Simulation summary

Crystal; Case; Method; Remark; Result
the gas-phase protolysis Al(C2H5)F2 + HF → AlF3 + C2H6; -; PW6B95-D3(BJ)//ωB97X-D3(BJ); the same calculation in ωB97M-V missed its lab check on activation energies; Δ‡H at 298 K (singlet PES, referenced to separated reactants) -22.3 kJ/mol
the gas-phase protolysis RuOF3I + HI → RuOF2I2 + HF; -; ωB97M-V//ωB97X-D3(BJ); this method missed its lab check on activation energies; Δ‡H at 298 K (singlet PES, referenced to separated reactants) 40.6 kJ/mol
the gas-phase oxidative addition Rh(CH2CHCH2)(CO)2 + HF → RhH(CH2CHCH2)F(CO)2; -; PW6B95-D3(BJ)//ωB97X-D3(BJ); the same calculation in ωB97M-V missed its lab check on activation energies; Δ‡H at 298 K (singlet PES, referenced to separated reactants) 157.2 kJ/mol
the gas-phase protolysis AlH(CH3)I + HI → AlHI2 + CH4; -; PW6B95-D3(BJ)//ωB97X-D3(BJ); the same calculation in ωB97M-V missed its lab check on activation energies; Δ‡H at 298 K (singlet PES, referenced to separated reactants) 8.3 kJ/mol
TiF₃ + GeH₃F abstraction channel of the gas-phase TiF₄ + GeH₃ reaction; -; CCSD(T)//ωB97X-D3(BJ); "the same calculation in ωB97M-V missed its lab check on activation energies; its basis overbinds saddles with such heavy atoms, so the barrier is probably too low"; enthalpy of activation at 298 K (doublet pathway, from separated reactants) 51.6 kJ/mol
the gas-phase protolysis RhCl(CO)2 + CH3C(O)OH → Rh(CH3C(O)O)(CO)2 + HCl; -; r2SCAN-D4//ωB97X-D3(BJ); the same calculation in ωB97M-V missed its lab check on activation energies; Δ‡H at 298 K (singlet PES, referenced to separated reactants) -34.8 kJ/mol
the gas-phase ligand exchange Mo(CH2CHCH2)4 + SiH2Cl2 → Mo(CH2CHCH2)3Cl + SiH2ClCH2CHCH2; -; PW6B95-D3(BJ)//ωB97X-D3(BJ); "not checked against measurements; part of the path wasn't followed, so the barrier may be higher"; Δ‡H at 298 K (singlet PES, referenced to separated reactants) 118.9 kJ/mol
homogeneous gas reaction RhH(PF₃)₄ + H → Rh(PF₃)₄ + H₂ (abstraction by H); -; r2SCAN-D4//ωB97X-D3(BJ); the same calculation in ωB97M-V missed its lab check on activation energies; enthalpy of activation at 298 K (doublet pathway, from separated reactants) -14.7 kJ/mol
protonolysis reaction Ta(CH₃O)₃(NH₂)₂(g) + NH₃(g) → Ta(CH₃O)₂(NH₂)₃(g) + CH₃OH(g); -; r2SCAN-D4//ωB97X-D3(BJ); "the same calculation in ωB97M-V missed its lab check on activation energies; the saddle lies below the separated products"; Δ‡H at 298 K (singlet PES, referenced to separated reactants) 29.0 kJ/mol
gas-phase ligand exchange Co(acac)2 + SiH(CH3)3 → CoH(acac) + Si(CH3)3(OC(CH3)(CHC(CH3)(O))); acac: acetylacetonate; r2SCAN-D4//ωB97X-D3(BJ); "not checked against measurements; the saddle lies below the separated products"; enthalpy of activation at 298 K relative to the separated reactants on the quartet path 83.8 kJ/mol
gas-phase abstraction Ru(cod)(CO)3 + CH3 → Ru(cyclo[CH2CH2CHCHCH2CHCHCH])(CO)3 + CH4; cod: 1,5-cyclooctadiene; ωB97M-V//ωB97X-D3(BJ); this method missed its lab check on activation energies; enthalpy of activation at 298 K (doublet pathway, from separated reactants) 33.1 kJ/mol
gas-phase Rh(1,5-cod)Cp + PH₃ ⟶ Rh(PH₂)(1,5-cod) + CpH; cod: 1,5-cyclooctadiene; ωB97M-V//ωB97X-D3(BJ); "this method missed its lab check on activation energies; the saddle lies below the separated products"; Δ‡H at 298 K (singlet PES, referenced to separated reactants) 125.6 kJ/mol
gas-phase reaction MoOF₄ + (CH₃)₂NNH₂ → MoO(CH₃N(CH₃)NH)F₃ + HF; -; ωB97M-V//ωB97X-D3(BJ); "this method missed its lab check on activation energies; the saddle lies below the separated products"; Δ‡H at 298 K (singlet PES, referenced to separated reactants) -27.1 kJ/mol
gas-phase ligand exchange MoHCp(CO)3 + SiH2Cl2 → MoCpCl(CO)3 + SiH3Cl; -; ωB97M-V//ωB97X-D3(BJ); "not checked against measurements; part of the path wasn't followed, so the barrier may be higher"; Δ‡H at 298 K (singlet PES, referenced to separated reactants) 149.6 kJ/mol
the gas-phase oxidative addition Ir(hfac)(CO)2 + CH3OH → IrH(CH3O)(hfac)(CO)2; hfac: hexafluoroacetylacetonate; ωB97M-V//ωB97X-D3(BJ); this method missed its lab check on activation energies; Δ‡H at 298 K (singlet PES, referenced to separated reactants) 154.0 kJ/mol
the gas-phase ligand exchange VOCl3 + SiH2I2 → VOCl2I + SiH2ClI; -; CCSD(T)//ωB97X-D3(BJ); "not checked against measurements; its basis overbinds saddles with such heavy atoms, so the barrier is probably too low"; Δ‡H at 298 K (singlet PES, referenced to separated reactants) 90.7 kJ/mol